We ran r²SCAN+D3(BJ) on TaMoWReSe8 (Pmm2) and found that its cell parameter a is 3.361 Å, its unit cell dimension b is 12.69 Å, its lattice constant c is 5.783 Å, its volumetric mass density is 8.613 g/cc and its mean nearest-neighbour distance is 2.525 Å.

We ran r2SCAN on CdHfPd2 (Fm-3m) and found that its C44 is 68.85 GPa, its Poisson's ratio from the Hill-averaged bulk and shear moduli is 0.380, its isotropic aggregate V_P is 4.148 km s⁻¹, its aggregate shear-wave velocity V_S is 1.828 km s⁻¹ and its Debye temperature derived from elastic moduli is 237.6 K.

We ran r2SCAN on ZnMg2CdS4 (#156) (ordered, space group P3m1, 30% unlike pairs) and found that its V/N is 22.5 A^3/atom.

When PtDySb (#119) (6 GPa) is calculated with MACE-MPA-0 (machine-learned potential), the V/N is 22.7 A^3/atom.

We ran PET-OMat-S (machine-learned potential) on Mg3FeO4 (Cmmm) (remark: not the ground state) and found that its Debye temperature derived from elastic moduli is 707.1 K.

When H8N2ClF (#216) (7.5 GPa) is calculated with HSE06, the V/N is 6.8 A^3/atom.

We ran PBEsol on MgLa2ZrO6 (R-3) (+0.5% biaxial strain in the (0001) plane) and found that its average electron effective mass is 1.98 m_e.

When Hf2ScN (R3m) is calculated with PET-OMAD-S (machine-learned potential), the V/N is 17.2 A^3/atom.

We ran PBEsol+SOC on Zn4CoMgO6 (#143) and found that its mean density of states in a window of roughly ±0.4 eV centred on E_F is 0.228 states/eV per atom, its maximum spin magnetic moment on a single atom is 2.488 μB and its largest magnitude of the atomic orbital moment μ_L is 0.166 μB.

We ran TASK on VRb3SeTe3 (#160) (keeping the Rb3NbSeTe3 lattice) and found that its average electron effective mass is 1.72 m_e.

We ran HSE06+D3 on C4H12Ag2N4O8Pt (#14) (1.5 GPa) and found that its cell parameter a is 3.464 Å, its unit cell dimension b is 8.961 Å, its lattice constant c is 19.91 Å, its volumetric mass density is 3.576 g/cc, its mean nearest-neighbour distance is 1.206 Å and its distance from hydrogen to the closest atom in its first coordination shell is 1.010 Å.

When Fe4Ti3Mg (#166) is calculated with AM05, the mean density of states in a window of roughly ±0.2 eV centred on E_F is 0.951 states/eV per atom, the spin polarization around the Fermi energy is -68.34 % and the maximum spin magnetic moment on a single atom is 0.885 μB.